Simulation summary

reaction Ru(dmbd)(CO)3* → Ru(dmbd)(CO)2* + CO* on Ru(0001) precovered with 7.5 NH per nm², 1.59 nm² cell, dmbd: 2,3-dimethylbutadiene by harmonic transition-state theory on r2SCAN+rVV10//rev-vdW-DF2 (remark: the same calculation in rev-vdW-DF2 missed its lab check on clean surfaces' barriers; the layer has a lower arrangement that the search missed; may be too fast, as any rise to the separated fragments isn't counted) -> log10(reaction probability per collision from the gas) at 300 °C, site blocking by the layer ignored 0.0